First-principles data

[r²SCAN] wurtzite Al₀.₇₅Sc₀.₂₅N alloyed with Hf at 4.17% of the metal sites and C at 4.17% of the non-metal sites, stress-free, one quasi-random Al34Sc12Hf2C2N46 cell, uniform polarization reversal through the layered hexagonal structure (remark: the same calculation in r2SCAN+rVV10 missed its lab check; real films switch at far lower fields): forward-switching intrinsic Ec, from the steepest gradient of the energy–polarization path = 15.5 MV/cm, backward intrinsic coercive field (maximum-slope estimate from the switching path) = 16.1 MV/cm
[PBEsol] magnesium-doped HfO₂ in the polar Pca2_1 phase, Mg on 6.25% of cation sites with compensating V_O on 3.12% of O sites, (001) film at -2% biaxial strain, one quasi-random Hf30Mg2O62 cell, uniform polarization reversal with oxygen crossing the cation planes, through Pbcm (remark: the same calculation in r2SCAN+rVV10 missed its lab check; real films switch at far lower fields): forward-switching intrinsic Ec, from the steepest gradient of the energy–polarization path = 26.1 MV/cm, backward intrinsic coercive field (maximum-slope estimate from the switching path) = 15.7 MV/cm